Calculated properties

crystal, space group, method, min. Ge–1NN distance [Å], longest center-to-vertex distance in the Ge coordination polyhedron [Å]
ordered Si₀.₅Ge₀.₅, P2₁, DFT (r2SCAN), 2.415, 2.482
Sn₅GeSi₄C₂, Cm, DFT (r2SCAN), 2.139, 2.148
GeSn₄C, Cm, DFT (r2SCAN), 1.984, 1.984